Calculated properties

| compound | space group | system | functional | remark | result |
|---|---|---|---|---|---|
| substitutional Si on a Mo site at the tetragonal MoSi₂(110)/β-Si₃N₄(0001) coincidence interface | - | antisite areal density 1/0.53 nm⁻², 3:1 coincidence-site supercell, twisted by 29.9°, with 3.1% and 2.8% strain on Si₃N₄ | DFT (r2SCAN) | this method missed its lab check; an idealized interface, with no sites tried inside the Si3N4; the two sides sheared, so it depends on the coverage; the fracture surfaces are metastable; includes a transfer of charge that parted faces wouldn't have | Rice-Wang change in the work of separation per antisite atom (negative if embrittling) (antisite atom on the Si3N4 fracture surface) -0.12 eV; change in the work of separation per area (antisite atom on the Si3N4 fracture surface) -0.04 J/m² |
| β-Si₃N₄(0001) (6.0 OH nm⁻², 6.0 NH nm⁻²) covered with 5.3 nm⁻² of adsorbed HF | - | A = 1.50 nm² per surface cell | r2SCAN+rVV10 | a rebuilt layer, which a real surface needn't reach; from a provisional projection; the starting surface has a lower form | mean ICOHP of the intact back bonds to N before the modification (surface Si bonded to 1 F of the added atoms) -8.11 eV; mean ICOHP of the intact back bonds to N after the modification (surface Si bonded to 1 F of the added atoms) -8.42 eV |
| gaseous Si(NEt2) | - | name: (diethylamido)silicon | binary-encounter-Bethe (BEB) theory on G0W0 levels//ωB97X-D3(BJ) | not checked against measurements | electron energy at the peak of the ionization cross section 67 eV |
| short-circuited RuO₂(100)/Pca2_1-Hf₀.₅Zr₀.₅O₂(001)/RuO₂(100) heterostructure with each electrode terminated by its O plane | - | 8 cation planes thick, ordered alloy, rutile RuO2 strained to fit the film, abrupt single-domain model, polarization counted from cubic fluorite, with 1/2 O removed and 1/2 F added for each outermost cation at its top interface | PBEsol on r2SCAN+rVV10 geometries | not checked against measurements; an electrode reconstructed; sensitive to spin; such voltages were far off in lab checks, mostly with the wrong sign | built-in voltage (top electron barrier minus bottom, at zero displacement field) -0.16 V |
| amorphous In-Ga oxide (In:Ga = 1:2) | - | O atom (bonded to 1 In and 2 Ga; 3.12 Å from the defect) at an O vacancy holding two H (charge +2; as one H on metal and a hydroxyl; the missing O was bonded to 2 In and 1 Ga; nearest metals Ga at 1.9 Å, In at 2.7 Å, Ga at 3.0 Å, Ga at 3.2 Å and In at 3.4 Å) | LAK on r2SCAN geometries | such values missed their lab check; a learned potential made the glass | quadrupole coupling C_Q of ¹⁷O 3.87 MHz |
| additional Ni atom in carbon-doped oxide (SiCOH) with one methyl per Si atom | - | charge state 0, averaged over cells | r2SCAN+rVV10 on r2SCAN geometries | not checked against measurements; the glass is a bond-switching model | barrier to migrate 10 Å from its lowest site 1.34 eV |
| h-BN | P6₃/mmc | N vacancy neighboring Si replacing B (VN–SiB), defect charge -2, lattice constants taken from experiment | DFT (r2SCAN) | such values missed their lab check, which had only other elements | initial-state B 1s binding-energy shift from the perfect crystal (one atom 1.9 Å from the defect's centre) -3.27 eV; initial-state B 1s binding-energy shift from the perfect crystal (one atom 2.0 Å from the defect's centre) -3.31 eV; initial-state B 1s binding-energy shift from the perfect crystal (one atom 2.3 Å from the defect's centre) -2.19 eV; initial-state B 1s binding-energy shift from the perfect crystal (mean over 2 atoms 2.7 Å from the defect's centre) -2.24 eV; initial-state B 1s binding-energy shift from the perfect crystal (one atom 3.1 Å from the defect's centre, the lower in value of 2 sorts there) -1.81 eV; initial-state B 1s binding-energy shift from the perfect crystal (one atom 3.1 Å from the defect's centre, the higher in value of 2 sorts there) -1.75 eV |
| V_O–F pair near the orthorhombic Hf₀.₅Zr₀.₅O₂(100)/amorphous SiO₂ heterointerface | - | offset 1.8 Å from interface no. 2 toward the interior of the orthorhombic Hf₀.₅Zr₀.₅O₂ | HISS | one site in one model; shallow levels aren't counted | stable charge across the gap of orthorhombic Hf0.5Zr0.5O2 1 e |
| antiferrodistortive SrTiO₃ | - | vanadium replacing Ti, charge 0, spin 1/2, about C1 symmetry, nucleus: V with 6 O at 1.75 to 2.02 Å, part of the defect and with the most spin | hybrid DFT (HSE06) | transition-metal guests' couplings missed their lab check; some of the distortion may be the host's own; the orbital term is left out, and may be large | isotropic ⁵¹V hyperfine coupling a -126 MHz; axial ⁵¹V hyperfine coupling b (A∥ = a + 2b) -108 MHz |
| amorphous In-Ga-Zn oxide (In:Ga:Zn = 1:4:1) | - | Ga atom (bonded to 4 O at 1.81 to 1.85 Å), defect-free, quenched sample 3 | LAK on r2SCAN geometries | such values missed their lab check; a learned potential made the glass; the sign means little, as η is near 1 | quadrupole coupling C_Q of ⁷¹Ga 8.2 MHz |
| wurtzite ZnO | P63mc | interstitial O, net spin 1 μB at charge +1 and 0 μB at charge 0 | HSE06 + one-dimensional multiphonon theory | other routes probably dominate; such values missed their lab check badly, and real capture can be far faster | direct multiphonon capture cross-section at 300 K (electron capture at charge +1) 3.4e-18 cm²; direct multiphonon capture cross-section at 150 K (electron capture at charge +1) 3.2e-18 cm²; direct multiphonon capture cross-section at 450 K (electron capture at charge +1) 3.4e-18 cm²; direct multiphonon capture coefficient at 300 K (electron capture at charge +1) 8e-11 cm³/s; activation energy of the capture cross-section near 300 K (electron capture at charge +1) 0.00 eV |
| reaction Al(CH3CH(CH2)CH3)(MeCp)* → Al(CH3CH(CH2)CH3)* + (MeCp)* on Al/Sc-terminated Al3Sc(111) | - | - | r2SCAN+rVV10//rev-vdW-DF2 | this method puts whole depositions too far uphill | reaction energy (each species adsorbed separately) -0.97 eV |
| TiC | Fm3̄m | Cd replacing Ti (CdTi), chemical-potential range limited by precipitation of the pure elements or by vacancies forming spontaneously, without other compounds as competing phases | PBEsol on r2SCAN geometries | not checked against measurements | solution energy (Ti-rich, Cd from bulk Cd) 6.72 eV; solution energy (C-rich, Cd from bulk Cd) 6.05 eV |
| the aqueous cleavage of the W-O bond of WO2(OH)-OWO2OH (a cluster model of WO3) by H2O2 (keeping its O-O bond) | - | 3 further explicit waters, etchant at 1 mol/L, an alternative to the lowest path found, a path on which the metal first binds the new group | ωB97M-V/C-PCM//B3LYP-D4 | this method missed its lab check; the metal has fewer neighbors than in many solids, so may react far more easily than its film; the metal may hold too few waters; ωB97M-V's barriers on metals are below measured ones; forms with a further bridge, which can be much lower, were left out | Gibbs energy barrier at 25 °C (largest rise from the reactants or any minimum reached first) 76.0 kJ/mol |
| a-In–Ga–Zn–O with cation ratio In:Ga:Zn = 10:1:1 | - | Zn atom (bonded to 4 O; to 5 O without the defect; 3.32 Å from the defect) at an O vacancy holding one H (charge +1; as H on metal; the missing O was bonded to 3 In and 1 Zn; nearest metals In at 2.2 Å, In at 2.3 Å, Zn at 2.7 Å, In at 2.7 Å and Zn at 3.6 Å) | DFT (r2SCAN) | not checked against measurements; a learned potential made the glass; without the cell's charged background, about 0.2 eV higher per unit of positive charge; with the core hole its sign may differ | initial-state Zn 1s binding-energy shift (relative to its element's mean in the defect-free film) -0.26 eV; initial-state Zn 1s binding-energy shift (relative to the same atom without the defect) 0.10 eV |
| layered hexagonal (held flat) GaN with In on 8.33% of the cation sites | - | clamped to the wurtzite phase's (0001) plane at -3% biaxial strain, one quasi-random Ga44In4N48 cell | r2SCAN+rVV10 | not checked against measurements | lattice constant a 3.111 Å; lattice constant c 5.906 Å |
| reaction SiClF* → SiF* + Cl* on Si-terminated ZrSi₂(021) (axes c < a < b) | - | - | optB88-vdW//rev-vdW-DF2 | the same calculation in rev-vdW-DF2 missed its lab check; the barrier may be too low, as DFT didn't follow the whole path; the saddle is mainly another motion than the bond's breaking | activation barrier from the adsorbed reactant 0.30 eV |
| Pt atom dissolved interstitially in amorphous HfO₂ | - | midgap Fermi level | HSE06 on r2SCAN geometries | not checked against measurements; a learned potential made the glass | most stable charge state 0.00 e |
| gaseous Ru(acac)(CO) | - | name: (acetylacetonato)(carbonyl)ruthenium | G0W0@ωB97X-D3(BJ)//ωB97X-D3(BJ) | not checked against measurements | binding energy of occupied level 13 (counted from the highest, with levels of like energy grouped) 14.4 eV; binding energy of occupied level 14 (counted from the highest, with levels of like energy grouped) 14.6 eV; binding energy of occupied level 15 (counted from the highest, with levels of like energy grouped) 14.8 eV; binding energy of occupied level 16 (counted from the highest, with levels of like energy grouped) 15.2 eV; binding energy of occupied level 17 (counted from the highest, with levels of like energy grouped) 16.2 eV; binding energy of occupied level 18 (counted from the highest, with levels of like energy grouped) 16.7 eV |
| a Ge vacancy near the interface of HfO2 on Ge(001) | - | 0.5 Å into the Ge from interface 1, the upper (001) face of Ge against HfO2, at a site bonded to 2 Ge + 2 O | hybrid DFT (HSE06) | one site in one model; shallow levels aren't counted; includes a wider rearrangement of the stack | stable charge with the Fermi level at the VBM of Ge 0.00 e; stable charge with the Fermi level at the CBM of Ge -1 e |
| rock-salt MgO | - | Li replacing Mg neighboring Al replacing Mg (LiMg–AlMg), charge 0, atom: Al with 6 O at 1.93 to 2.02 Å, part of the defect | PBEsol ΔSCF on r2SCAN geometries | such values missed their lab check, which had only other elements | core-level Al 2p binding-energy shift (relative to Al on Mg's site at charge +1) -0.42 eV |
| HfZrO4 | Cmmm | Rh on Zr's site | r2SCAN with HSE06 band edges | less sure for a partly filled d or f shell; the host's gap may be too narrow | transition level above valence band (-1/-2) 3.97 eV; transition level below conduction band (-1/-2) 1.32 eV; transition level above valence band (-2/-3) 4.32 eV; transition level below conduction band (-2/-3) 0.97 eV |
| bare monoclinic ZrO2(-111) | - | surface O atom (bonded to 2 Zr, and to Zr of the adsorbate; 0.1 Å above the adsorbate-free surface's top heavy atom) beside intact adsorbed Zr(NEtMe)4, coverage 0.75 per nm² | r2SCAN+rVV10 | - | shortest bond length O-Zr 2.08 Å; longest bond length O-Zr 2.18 Å; bond length O-Zr (to the adsorbate) 2.16 Å |
| V_O near the interfaces of a HfO₂/SiO₂ bilayer on Si(001) | - | 0.9 Å into the amorphous HfO₂ from interface 3, the second SiO₂/HfO₂ interface, bonded to 2 hafnium and 1 silicon atoms | hybrid DFT (HSE06) | one site in one model; includes a wider rearrangement of the stack; its rebonding leaves an atom further out short of a bond; not converged with the cell's size; a lower structure may be missing; this method missed its lab check; includes rebonding | mass-weighted displacement ΔQ between the charge states (+2/0) 23.5 amu^½ Å |
| bare Ru(0001) | - | band of the rock of CH3 bonded to Al and Ru (the higher in wavenumber of 2 such; one mode per cell) at the reacting site after the step AlMe3 → AlMe2* + Me*, 1.0 nm² cell | r2SCAN+rVV10 | such values missed their lab check in r2SCAN+rVV10; the product may have lower forms | harmonic wavenumber 692 cm-1; harmonic wavenumber with D in place of H 524 cm-1 |
| C_3≡Si• defect near the interface of SiO₂ on the polar faces of 4H-SiC | - | 0.8 Å into the 4H-SiC from interface 1, the Si face, (0001), of 4H-SiC against SiO2, total charge 0, reaction: Si-F + H2O → Si-OH + HF | HISS | one path at one site in one model; the bonds that change differ from those named; not checked against measurements | energy of the initial state relative to the neutral passivated site alone and H2O in the gas -0.18 eV; energy of the transition state relative to the neutral passivated site alone and H2O in the gas 2.65 eV; energy of the final state relative to the neutral passivated site alone and H2O in the gas 0.25 eV |
| SiMe3Cl adsorbed on Cu(100), with half a layer of Cl in fourfold hollows (c(2×2)) | - | molecular adsorbate, areal density 0.99 nm⁻² | r2SCAN+rVV10 | - | net Bader charge on the adsorbate 0.00 e; work function change on adsorption -0.11 eV |
| a single F adatom on Au(111) | - | - | transition-state theory on r2SCAN+rVV10 | this method missed its lab check on barriers; only a scale, as the barrier is under 3 kT | rate per path of hopping in the easiest direction (250 °C) 3.4e+11 s⁻¹; rate per path of hopping in the easiest direction (400 °C) 5.7e+11 s⁻¹ |
| Al₂O₃/In₀.₅Ga₀.₅As(110) with As_Ga near the interface | - | 5.0 Å into In₀.₅Ga₀.₅As from interface 2, lower (110) face of In₀.₅Ga₀.₅As against Al₂O₃, site bonded to 4 As | HISS | one site in one model; shallow levels aren't counted | stable charge with the Fermi level at the VBM of In0.5Ga0.5As 2 e; stable charge with the Fermi level at the CBM of In0.5Ga0.5As 0.00 e |
| HfO₂/Si(001) | - | O atom (bonded to 4 Hf at 2.05 to 2.30 Å; 2.5 Å from the defect's centre; 3.4 Å into the amorphous HfO2 from the interface) at an O vacancy (charge +2; 2.7 Å into the amorphous HfO2 from the interface) in a stack | r2SCAN ΔSCF on HSE06 geometries | atoms' shifts narrowly missed their lab check; one small model of the interface; includes a wider rearrangement of the stack; atoms move off their sites | core-level O 1s binding-energy shift (relative to the same atom without the defect) 0.72 eV |
| polar orthorhombic (Pca21) HfO2 with Al on 12.5% of the cation sites and compensating vacancies on 3.12% of the O sites | - | clamped to the polar phase's (111) plane at 0% biaxial strain, in its own lowest orientation, one quasi-random Hf28Al4O62 cell | r2SCAN+rVV10 | not checked against measurements; a more distorted form of the stress-free polar phase is lower | energy relative to the polar Pca21 film 0.0 meV per formula unit |
| an isolated pair of neutral Re and Tl atoms | - | lowest electronic state found, spin-unrestricted | scalar-relativistic r2SCAN | - | net number of unpaired spins (1 Å apart) 2; net number of unpaired spins (1.1 Å apart) 2; net number of unpaired spins (1.2 Å apart) 2; net number of unpaired spins (1.3 Å apart) 2; net number of unpaired spins (1.5 Å apart) 2; net number of unpaired spins (2 Å apart) 4 |